| Formula | Symmetry | Case | Functional | Remark | Result |
|---|---|---|---|---|---|
| monoclinic HfO2 | - | cadmium at the hafnium position, net spin 1 μB at charge +1 and 0 μB at charge 0 | HSE | the same atoms are lower as another defect; from an extrapolated curve; such values missed their lab check | relaxation energy in charge state +1, from the equilibrium geometry of charge state 0 1.00 eV; Huang–Rhys S of the final charge state +1 after a vertical transition at the geometry of charge state 0 29 |
| InGaZnO4 | P2/m | W on In's site next to interstitial H, with its cations ordered, on the In site with 6 O neighbours at a mean 2.19 Å, net spin 1 μB at charge +3 and 2 μB at charge +2 | HISS | the pair isn't bound at some charges; such values missed their lab check | relaxation energy in charge state +3, from the equilibrium geometry of charge state +2 1.01 eV; Huang–Rhys S of the final charge state +3 after a vertical transition at the geometry of charge state +2 22; energy of the effective phonon mode at charge +3, 1D configuration coordinate for the +3/+2 transition 42 meV; relaxation energy in charge state +2, from the equilibrium geometry of charge state +3 1.01 eV; Huang–Rhys S of the final charge state +2 after a vertical transition at the geometry of charge state +3 23; energy of the effective phonon mode at charge +2, 1D configuration coordinate for the +3/+2 transition 40 meV |
| α-quartz SiO2 | P3221 | vacancy of Si, net spin 1 μB at charge -3 and 0 μB at charge -4, in a metastable form at charge -4 | HSE | an unsure charge correction; such values missed their lab check | relaxation energy in charge state -3, from the equilibrium geometry of charge state -4 1.24 eV; relaxation energy in charge state -4, from the equilibrium geometry of charge state -3 1.89 eV |
| Si | - | tin-vacancy pair (Sn_Si–Vac_Si), net spin 1 μB at charge -1 and 0 μB at charge -2 | DD-r2SCAN | it has rearranged away from the named sites; such values missed their lab check | relaxation energy in charge state -1, from the equilibrium geometry of charge state -2 0.05 eV; Huang–Rhys S of the final charge state -1 after a vertical transition at the geometry of charge state -2 2.0; energy of the effective phonon mode at charge -1, 1D configuration coordinate for the -1/-2 transition 25 meV; relaxation energy in charge state -2, from the equilibrium geometry of charge state -1 0.05 eV; Huang–Rhys S of the final charge state -2 after a vertical transition at the geometry of charge state -1 2.0; energy of the effective phonon mode at charge -2, 1D configuration coordinate for the -1/-2 transition 26 meV |
| β-Si3N4 | P63/m | Sb on N's site, on the N site with 3 Si neighbours at a mean 1.74 Å, net spin 0 μB at charge +4 and 1 μB at charge +3 | HSE | it has rearranged away from the named sites; an unsure charge correction; such values missed their lab check | relaxation energy in charge state +4, from the equilibrium geometry of charge state +3 0.85 eV; Huang–Rhys S of the final charge state +4 after a vertical transition at the geometry of charge state +3 26; energy of the effective phonon mode at charge +4, 1D configuration coordinate for the +4/+3 transition 27 meV; relaxation energy in charge state +3, from the equilibrium geometry of charge state +4 0.89 eV; Huang–Rhys S of the final charge state +3 after a vertical transition at the geometry of charge state +4 26; energy of the effective phonon mode at charge +3, 1D configuration coordinate for the +4/+3 transition 28 meV |
| 4H-SiC | P63mc | As on Si's site next to a vacancy of C, on the hexagonal site of C and the hexagonal site of Si, net spin 0 μB at charge +1 and 1 μB at charge 0 | HSE | such values missed their lab check | relaxation energy in charge state +1, from the equilibrium geometry of charge state 0 0.54 eV; Huang–Rhys S of the final charge state +1 after a vertical transition at the geometry of charge state 0 14; energy of the effective phonon mode at charge +1, 1D configuration coordinate for the +1/0 transition 34 meV; relaxation energy in charge state 0, from the equilibrium geometry of charge state +1 0.59 eV; Huang–Rhys S of the final charge state 0 after a vertical transition at the geometry of charge state +1 14; energy of the effective phonon mode at charge 0, 1D configuration coordinate for the +1/0 transition 38 meV |
| AlN | - | nitrogen-on-aluminum antisite, net spin 1 μB at charge -1 and 2 μB at charge -2 | DD-r2SCAN | such values missed their lab check | relaxation energy in charge state -1, from the equilibrium geometry of charge state -2 1.30 eV |
| GaN | - | tin-vacancy pair (Sn_Ga–Vac_N), net spin 1 μB at charge +1 and 0 μB at charge 0 | r²SCAN | such values missed their lab check | relaxation energy in charge state +1, from the equilibrium geometry of charge state 0 0.70 eV; Huang–Rhys S of the final charge state +1 after a vertical transition at the geometry of charge state 0 34; energy of the effective phonon mode at charge +1, 1D configuration coordinate for the +1/0 transition 17 meV; relaxation energy in charge state 0, from the equilibrium geometry of charge state +1 0.63 eV; Huang–Rhys S of the final charge state 0 after a vertical transition at the geometry of charge state +1 24; energy of the effective phonon mode at charge 0, 1D configuration coordinate for the +1/0 transition 21 meV |